Simulation summary

1. migration of O vacancies along the (100) twin boundary in the monoclinic phase of HfO2, q = 0: GGA-PBEsol (remark: the same calculation in r2SCAN missed its lab check) migration barrier (along [010]) 2.28 eV
2. non-crystalline In–Ga–Zn oxide with [In]:[Ga]:[Zn] = 3:2:1, O atom (bonded to 2 In and 2 Zn at 2.03 to 2.23 Å), pristine structure from quench run 5: r²SCAN (remark: such values missed their lab check; a learned potential made the glass) quadrupole coupling C_Q of ¹⁷O -3.49 MHz, field-gradient asymmetry η 0.39
3. β-Ga2O3, Ni_i, charge state +2, 2 unpaired electrons, free-carrier scattering neglected, defect concentration 1 × 10²⁰ cm⁻³, directionally averaged: PBEsol (partly with r2SCAN force constants) + T-matrix and Boltzmann transport (remark: the same calculation in r2SCAN missed its lab check on dopants that give free carriers; the defect's scattering is probably a little low; leaves out scattering by the defect's spin or reorientation) lattice thermal conductivity at 300 K (with only the defect's force-constant change, as if it had no mass) 12.9 W/(m K)
4. (0001) face of wurtzite-structure ZnO after hydroxylation, carrying 5.6 OH bridges per nm², C atom (in C2H5OZn; bonded to 3 H and C) of the adsorbed product of the step O-ZnEt* + N2O → O-Zn(OEt)* + N2 (earlier: ZnEt2 binds at O-H and loses Et as C2H6), θ = 0.92 nm⁻²: r2SCAN on r2SCAN+rVV10 geometries (remark: the slab has an unscreened polarization field; the product may have lower forms) Bader charge of C (ground state) -0.02 e, Bader charge of C (with the core hole, counting its charge) -1.10 e, adsorbate's gain of Bader electrons with the core hole (which overstates the charge transfer) 0.14
5. amorphous In-Zn oxide (In:Zn = 1:1), O atom (bonded to 1 In and 3 Zn; 2.76 Å from the defect) at an O vacancy holding two H (charge +2; as one H on metal and a hydroxyl; the missing O was bonded to 3 In; nearest metals In at 1.9 Å, In at 2.3 Å, In at 2.7 Å, Zn at 3.3 Å and Zn at 3.4 Å): LAK on r2SCAN geometries (remark: such values missed their lab check; a learned potential made the glass; includes a lasting rearrangement of the glass) quadrupole coupling C_Q of ¹⁷O 1.17 MHz
6. single Au adatom at a close-packed step on vicinal Nb(110): GGA-PBEsol energy at the step's foot relative to the terrace -0.446 eV
7. diamond cubic Si, Sb_Si–S_Si complex, charge 0, spin 1/2, about C3v symmetry, nucleus: Si with 4 Si at 2.36 Å, 4.46 Å from the atom with the most spin, mean of 3 alike: PBEsol on HSE06 geometries (remark: the cell is far too small for this state; the isotropic part lacks core polarization) isotropic ²⁹Si hyperfine coupling a -16.5 MHz, axial ²⁹Si hyperfine coupling b (A∥ = a + 2b) 0.03 MHz
8. anatase TiO2, Mg_Ti, total spin moment of 1 μB in the -1 charge state and 0 μB in the -2 charge state: HISS (remark: one charge is never the lowest (negative U); such values missed their lab check) vertical emission energy if radiative (electron capture at charge -1) 1.12 eV
9. Bi/Cu(110) (single adatom): transition-state theory on r2SCAN+rVV10 (remark: this method missed its lab check on barriers) rate per path of hopping in the second easiest direction (25 °C) 9e-12 s⁻¹, rate per path of hopping in the second easiest direction (100 °C) 4.2e-07 s⁻¹, rate per path of hopping in the second easiest direction (250 °C) 0.088 s⁻¹, rate per path of hopping in the second easiest direction (400 °C) 78 s⁻¹
10. alpha-Al2O3 [R-3c, No. 167], Zr_Al–Hf_Al complex, charge -1, spin 1/2, about C1 symmetry, nucleus: O with 2 Al at 1.74 to 1.82 Å, 1 Hf at 2.09 Å and 1 Zr at 2.11 Å, 2.11 Å from the atom with the most spin: PBEsol on HSE06 geometries isotropic ¹⁷O hyperfine coupling a 2.85 MHz, axial ¹⁷O hyperfine coupling b (A∥ = a + 2b) -3.75 MHz, quadrupole coupling eQVzz/h of ¹⁷O -2.18 MHz, net spin on the atom (in its Voronoi cell) 0.050 electrons
11. individual Pt adatom at the Zr(0001) B-step with triangular microfacets: transition-state theory on r2SCAN+rVV10 with PBEsol's prefactor (remark: this method missed its lab check on barriers; the slab's magnetism may be an artefact) rate per path of descending the step by a hop (25 °C) 1.4e-13 s⁻¹, rate per path of descending the step by a hop (100 °C) 1.6e-08 s⁻¹, rate per path of descending the step by a hop (250 °C) 0.0093 s⁻¹, rate per path of descending the step by a hop (400 °C) 15 s⁻¹
12. adsorbate-free AlAs(110), reaction As(CH3)3(g) → As(CH3)2* + CH3* (dissociative adsorption; As(CH3)2 goes to the As atom and CH3 to the Al atom) at two bonded surface atoms (bare Al and bare As), A_cell = 1.36 nm²: HSE06-D3(BJ)//r2SCAN+rVV10 (remark: r2SCAN+rVV10 missed its lab check on barriers) activation barrier (from the adsorbed state) 2.22 eV, transition-state energy (relative to the separated reactants) 0.62 eV, reverse barrier 2.03 eV
13. Cu2O [Pn-3m], interstitial Mn: r²SCAN (remark: a lower state may be missing; the guest may have taken a host atom's site) unpaired electrons (charge +1) 4, local moment on the Mn atom (charge +1, in its PAW sphere) 3.85 μB
14. cubic In2O3, N_O–Mo_In complex, charge +1, spin 1/2, on the In site with 6 O at a mean 2.19 Å, about C1 symmetry, nucleus: Mo with 1 N at 1.76 Å and 5 O at 1.99 to 2.21 Å, part of the defect and with the most spin: DD-PBE0 on HSE06 geometries (remark: not checked against measurements) quadrupole coupling eQVzz/h of ⁹⁵Mo -2.65 MHz
15. C-type Y$_2$O$_3$, manganese at the yttrium position, 6-fold O-coordinated Y site, mean distance 2.28 Å, total magnetic moment 3 μB for q = +1 and 4 μB for q = 0: DD-r2SCAN (remark: such values missed their lab check) vertical emission energy if radiative (electron capture at charge +1) 2.73 eV, vertical photoionization energy (electron release from charge 0) 5.94 eV
16. V_O–N complex near the a-HfO2/a-SiO2 interface, model 2, z = 1.0 Å into amorphous HfO2, with z = 0 at interface 1: r²SCAN (remark: one site in one model; a metastable level in HSE06; includes a wider rearrangement of the stack; the same calculation in HSE06 missed its lab check) transition level above valence band of amorphous HfO2 (+3/+2) 0.90 eV
17. α-cristobalite SiO2(101) surface with 4.9 single silanol groups per nm², band of the Hf-O stretch of O bonded to Hf and Zn (mixed with the motion of the slab's own bonds; one mode per cell) at the reacting site after the step Hf-O-H* + ZnEt2 → Hf-O-ZnEt* + C2H6 (earlier: HfCl4 binds at O-H and loses Cl as HCl, then H2O replaces the grafted group's Cl with OH, releasing HCl (three times)), 1.6 nm² per periodic cell: r2SCAN+rVV10 (remark: not checked against measurements; the product may have lower forms; less sure, as it couples to atoms that were held) infrared intensity (per cell, field normal to the surface) 15 km/mol
18. Rh(cycloocta-1,5-diene)(C5H5)_ads → Rh(cyclo[CH2CH2CHCHCH2CHCHCH])(C5H5)_ads + H_ads on the (211) facet of rhodium, cod: 1,5-cyclooctadiene: harmonic transition-state theory on r2SCAN+rVV10//rev-vdW-DF2 (remark: the same calculation in rev-vdW-DF2 missed its lab check on barriers; an adsorbate's ring lies on the surface, and has nearly left its metal; the slab's lower magnetic state isn't used) log10 of the forward rate constant in s⁻¹ (200 °C) 9.6, log10 of the forward rate constant in s⁻¹ (300 °C) 10.2, log10 of the forward rate constant in s⁻¹ (400 °C) 10.6, log10 of the backward rate constant in s⁻¹ (300 °C, per site at unit coverages) -2.4
19. the reaction Mo((CH3)3CN)2(N(CH3)2)2* → Mo((CH3)3CN)(N(CH3)2)2* + (CH3)3CN* on Mo(321) precovered with 7.8 O per nm², 1.67 nm² cell: optB88-vdW//rev-vdW-DF2 (remark: the same calculation in rev-vdW-DF2 missed its lab check on clean surfaces' barriers; the clean surface's value is doubtful) energy of the transition state less that on the clean surface, both relative to the gas 1.95 eV
20. monoclinic (P21/c) Hf0.5Zr0.5O2 with Sc on 3.12% of the cation sites and H on 1.56% of the anion sites, stress-free, one quasi-random Zr16Hf15ScO63H cell: HSE (remark: not checked against measurements) mean optical permittivity 4.39
21. the reaction Al(CH3)Cl2* → Al(CH3)Cl* + Cl* on Al-terminated D023-ZrAl3(110): optB88-vdW//rev-vdW-DF2 (remark: this method puts whole depositions too far uphill) reaction energy (each species adsorbed separately) 0.04 eV
22. an In vacancy near the interface of Al2O3 on In-terminated InP(001), 0.2 Å into the InP from interface 1, the upper cation-terminated (001) face of InP against Al2O3, at a site bonded to 3 O + 2 P: HSE (remark: one site in one model; the defect moves or rebonds away from this site; includes a wider rearrangement of the stack; this method missed its lab check; includes rebonding) mass-weighted displacement ΔQ between the charge states (+3/+1) 21.8 amu^½ Å
23. cubic AlNi [Pm-3m, No. 221], (110) cleavage with Al replacing Ni atoms at the fracture plane, 2.16 Al per nm² (1 per 4 primitive surface cells), neutral cell, cut between atomic planes 2.02 Å apart, Ni and Al outermost on both faces: r²SCAN traction (at a rigid opening of 2.2 Å) 3.13 GPa
24. Mg_3/GaAs(110) (clean surface), no reaction with the surface: GGA-PBEsol (remark: the same calculation in r2SCAN+rVV10 missed its lab check; may include a change of the surface itself; the flat form isn't level) energy of the heaped or upright form less the flat-lying form 1.59 eV